First-principles data

(112̄0)-oriented AlCuNi surface in P3m1, trigonal, 5.3 Å thick film
functional: PBEsol
E_surf: 1.67 J/m²

InGaAlN3 in P21, (001) surface, 9.8 Å film
functional: LDA
E_surf: 2.19 J/m²

Al3PAs2 in P3m1, (11-20) surface, 8.0 Å film
functional: PBE
E_surf: 0.74 J/m²

(001)-oriented CrB-type NbB surface in Cmcm, orthorhombic, 4.7 Å thick film
functional: vdW-DF-C09
remark: doubtful: it includes the strain energy of another functional's geometry
E_surf: 3.86 J/m²

NbP in I41md, (110) surface, 7.0 Å film
functional: MACE-MPA-0 (machine-learned potential)
E_surf: 1.86 J/m²

(111)-oriented Pd surface, 20.5 Å thick film
functional: PET-OMat-S (machine-learned potential)
E_surf: 1.26 J/m²
expt.: Pd (fcc, Fm-3m): mean surface energy 2.1 J/m²

(100)-oriented SrBaSi₄ surface in I4̄m2, tetragonal, 6.7 Å thick film
functional: PET-OMat-S (machine-learned potential)
E_surf: 0.71 J/m²

tetrataenite (FeNi), (110)-oriented surface, 7.1 Å thick film
functional: PBE
E_surf: 2.36 J/m²

(001)-oriented NbHf₂N₃ surface in Immm, orthorhombic, 19.0 Å thick film
functional: revPBE
remark: doubtful: it includes the strain energy of another functional's geometry
E_surf: 2.55 J/m²

(010)-oriented Mo₃W₂Nb surface in Cmm2, orthorhombic, 9.0 Å thick film
functional: PET-OMat-S (machine-learned potential)
E_surf: 2.82 J/m²

(010)-oriented SiCO₄ surface in Cc, monoclinic, 7.8 Å thick film
functional: MACE-MPA-0 (machine-learned potential)
E_surf: -0.06 J/m²

(010)-oriented InScYN₃ surface in Imm2, orthorhombic, 4.7 Å thick film
functional: PBE
E_surf: 0.83 J/m²